Simulation summary

Formula, Space group, System, Functional, Remark, Result
MoReSe₄, -, two-dimensional (2D) nanosheet, DFT-LDA, -, density of states N(E) averaged over approximately E_F ± 0.2 eV 0.390 states/eV per atom
Mg₂Co₃Cu₃C₂, P4̄m2, -, SCAN, -, density of states N(E) averaged over approximately E_F ± 0.2 eV 0.528 states/eV per atom
Cu₂MnGaTe₄, I4̄, -1.6% biaxial strain in the (001) plane, GGA-PBEsol, -, density of states N(E) averaged over approximately E_F ± 0.2 eV 0.281 states/eV per atom; spin polarisation in the vicinity of the Fermi level 98.66 %; maximum site-projected spin moment 3.754 μ_B; strain energy 1.868 meV atom⁻¹; average in-plane stress (tensile positive) -0.771 GPa
delta2-MoN, -, -0.75% uniaxial strain along [1-100], r2SCAN meta-GGA, -, density of states N(E) averaged over approximately E_F ± 0.2 eV 0.443 states/eV per atom; Fermi-surface average of v_F 7.299 10⁵ m/s
CuSnF₆, R3̄, -, revPBE, -, density of states N(E) averaged over approximately E_F ± 0.2 eV 0.586 states/eV per atom; spin polarisation in the vicinity of the Fermi level -100 %; maximum site-projected spin moment 0.740 μ_B
BaSrCr2O6, Fm-3m, +1% biaxial strain in the (001) plane, GGA-PBE, -, density of states N(E) averaged over approximately E_F ± 0.2 eV 0.743 states/eV per atom
In₃Ga, Fm3̄m, -, GGA-PBE, "doubtful: the k-mesh, or the interpolation on it, may be too coarse", density of states N(E) averaged over approximately E_F ± 0.2 eV 0.475 states/eV per atom; Fermi-surface average of v_F 9.235 10⁵ m/s
PrPt₄In, F4̄3m, -, GGA-PBEsol, -, density of states N(E) averaged over approximately E_F ± 0.2 eV 1.718 states/eV per atom; spin polarisation in the vicinity of the Fermi level 71.60 %; maximum site-projected spin moment 1.827 μ_B
HfN, F4̄3m, +1% biaxial strain in the (110) plane, GGA-PBE, -, density of states N(E) averaged over approximately E_F ± 0.2 eV 0.324 states/eV per atom; Fermi-surface average of v_F 7.398 10⁵ m/s
half-Heusler NiTiSb, -, on the lattice of NiMnSb, GGA-PBEsol, -, density of states N(E) averaged over approximately E_F ± 0.2 eV 1.153 states/eV per atom; Fermi-surface average of v_F 2.415 10⁵ m/s; maximum site-projected spin moment 0.000 μ_B
WMo₂, C2/m, -, r2SCAN+D3(BJ), -, density of states N(E) averaged over approximately E_F ± 0.2 eV 0.488 states/eV per atom
Laves phase CsBi₂, Fd3̄m, on the lattice of RbBi2, r2SCAN+rVV10, "doubtful: the k-mesh, or the interpolation on it, may be too coarse", density of states N(E) averaged over approximately E_F ± 0.2 eV 0.697 states/eV per atom
TiN, -, +2% biaxial strain in the (110) plane, GGA-PBE, -, density of states N(E) averaged over approximately E_F ± 0.2 eV 0.445 states/eV per atom; Fermi-surface average of v_F 6.712 10⁵ m/s; strain energy 12.94 meV atom⁻¹; average in-plane stress (tensile positive) 10.70 GPa
Al₄P₃As, R3̄m, -, r2SCAN meta-GGA, -, density of states N(E) averaged over approximately E_F ± 0.2 eV 0.238 states/eV per atom
IrNiGe₂, Pmn2₁, -, GGA-PBEsol, -, density of states N(E) averaged over approximately E_F ± 0.2 eV 0.186 states/eV per atom
FeCo₄Ni, P3m1, +0.5% biaxial strain in the (0001) plane, optB88-vdW, -, density of states N(E) averaged over approximately E_F ± 0.2 eV 0.960 states/eV per atom; spin polarisation in the vicinity of the Fermi level -61.03 %; maximum site-projected spin moment 2.386 μ_B; strain energy 0.642 meV atom⁻¹; average in-plane stress (tensile positive) 2.031 GPa